DFT (PBEsol) gives ScMnGe (P4/nmm) a volume of 16 Å³ per atom.

DFT (PBEsol) predicts that TlHgCl (P4/nmm, No. 129) has a bulk modulus of 24 GPa.

DFT (PBEsol) gives a substitutional S impurity at the O site (S_O) (site 6 of 8) in β-NbBiO4 (substitution level 1/16) a substitution energy of 3.3 eV.

DFT (r2SCAN) predicts that a neutral Ru self-interstitial (Ru_i) in Ru2La2GeSi (P4mm, No. 99) (24 atoms per supercell) has a largest shift of a host atom of 0.342 Å.

r²SCAN+rVV10 predicts that Cl substituting for Se (site 4 of 4) in TiSnPt2Se8 (P-1) (1 in 16) has a substitution energy of -1.1 eV.

DFT (r2SCAN) predicts that a substitutional Au impurity at the Zn site (Au_Zn) in RhZnCuO4 (Imma, No. 74) (substitution level 1/4) has a substitution energy of 4.0 eV.

hybrid DFT (HSE06) gives the (10-11) Zr2Mg surface (C2/m, No. 12) (film 10.9 angstroms in thickness) (remark: doubtful: it includes the strain energy of another functional's geometry) a surface energy of 1.5 J/m².

PET-MAD-S 1.6+D3(BJ) (machine-learned potential) gives Sn2Ca2Se3S (I4/mmm, No. 139) a shear modulus (Hill average) of 30.01 GPa, a Young's modulus (Hill average) of 76.43 GPa, a highest zone-centre vibration of the computed cell of 197.6 cm⁻¹, an energy of mixing from CaSnS2 and CaSnSe2 in the P4/mmm structure of 4.263 meV/atom, a Poisson's ratio (Hill average) of 0.274 and a longitudinal speed of sound in a polycrystal of 4.507 km/s.

PET-OMAD-S (machine-learned potential) gives IrY2Si2 (C2/m, No. 12) a lowest optical phonon at the zone centre (negative if imaginary) of 83.34 cm⁻¹.

hybrid DFT (HSE06) gives a thin film exposing the (11-20) face of SnInAu2 (thickness ≈ 8 Å, indices referred to the ordered cell, Al substituted for the outermost In) a work function of 4.6 eV.

hybrid DFT (HSE06) gives Ru4IrCo5 (P3m1) (remark: doubtful: the cell isn't fully relaxed) a density of states within about 0.4 eV of the Fermi level of 0.440 states/eV per atom, a spin polarisation near the Fermi level of 7.53 % and a largest spin moment on one atom of 2.307 μB.

DFT (r2SCAN) gives AuTa4SiC2 (P-6m2, No. 187) a calculated band gap of 0.0 eV.

DFT (PBEsol) predicts that Pt4Ni2Fe (Immm, No. 71) has a density of states within about 0.4 eV of the Fermi level of 1.247 states/eV per atom, a spin polarisation near the Fermi level of -23.74 %, a largest spin moment on one atom of 2.969 μB and an energy of mixing from FeNi6 and FePt6 in the Immm structure of -62.07 meV/atom.

optB88-vdW gives a substitutional Te impurity at the P site (Te_P) (site 2 of 3) in In6N2P3Sb (Pm, No. 6) (substitution level 1/6) a density of states within about 0.4 eV of the Fermi level of 0.162 states/eV per atom.

r²SCAN+SOC gives the (100) SnAgBa surface (P4/nmm, No. 129) (film 12.2 angstroms in thickness) a work function of 3.0 eV.

MACE-MPA-0 (machine-learned potential) gives In5GaP4Sb2 (Cm) a volume of 28 Å³ per atom.